Calculated properties

[DFT-r2SCAN] CuNi (P-6m2) (remark: doubtful): magnetic moment = 0.12 μB per atom
[DFT-PBEsol] MnS2 (Pnnm), ε = +1.5% along [100], all other strain components zero: magnetic moment = 0.00 μB per atom
[DFT (LDA)] Mn2Sc2N3Cl3 (P-6m2): magnetic moment = 0.67 μB per atom
[AM05] Ni4Co2PtMn (Pmm2), keeping the MnFeCo2Ni4 lattice: magnetic moment = 0.70 μB per atom
[DFT-PBEsol] Ni3Co2Fe (P4mm): magnetic moment = 1.27 μB per atom
[PBEsol0] MgCr2O4 (I41/amd): magnetic moment = 0.00 μB per atom
[DFT-PBEsol] BiFeSrBaO6 (F-43m), uniaxially strained by +0.5% along [110] (remark: not the ground state): magnetic moment = 0.30 μB per atom
[RPBE] DyAl2 (Fd-3m): magnetic moment = 1.71 μB per atom; vs measured: saturation moment per atom = 3.03 μB (C15)
[DFT-PBEsol] FeTiSb (F-43m): magnetic moment = 0.32 μB per atom
[DFT-r2SCAN] ilmenite-type MnGeO3 (R-3), under an applied pressure of 20 GPa: magnetic moment = 0.00 μB per atom
[PBE+U] BiMnSbTe4, 2D slab: magnetic moment = 0.71 μB per atom
[DFT-PBEsol] Fe2Co3Ni3 (P-4m2), +1% biaxial strain in the (001) plane: magnetic moment = 1.46 μB per atom